First-principles data

Compound & Symmetry & Functional & net magnetic moment μ [Bohr magnetons per atom] \\
\hline
rhombohedral LiCuSn2TeSe2 & R3m & hybrid DFT (HSE06) & 0.00 \\